Bi3LaTe6 [P2_1/m], point defect F_Te, Wyckoff position 2e (0.97, 0.25, 0.11), at the chemical potential limit most favorable to the defect by r2SCAN+rVV10 with HSE06 band edges -> energy of formation for net charge +1 with the electron chemical potential at the VBM 0.50 eV, energy of formation for net charge -1 with the electron chemical potential at the VBM 2.12 eV
cubic cesium silver antimony chloride, (110)-oriented surface, half a plane of Cl termination above Cs2AgSbCl2, from the bulk band edges by r2SCAN+rVV10 -> ionization energy 5.72 eV